## regular As-As bond with added 2 F near the interface of Al2O3 on As-terminated GaAs(001), 1.0 Å beneath the top (001) surface of GaAs, As-terminated, in contact with Al2O3, interface 1
TASK results
remark: one site in one model; shallow levels aren't counted; the passivant doesn't stay bonded at the defect; the defect moves or rebonds away from this site
stable charge from the valence band maximum to the conduction band minimum of GaAs: -2 e

## O monovacancy near the interface of HfO2-capped, Ga-terminated GaAs(001), 5.7 Å into the amorphous HfO2 from interface 2, the lower cation-terminated (001) face of GaAs against HfO2, at a site bonded to 3 Hf
TASK results
remark: one site in one model; shallow levels aren't counted
stable charge from the valence band maximum to the conduction band minimum of GaAs: 1 e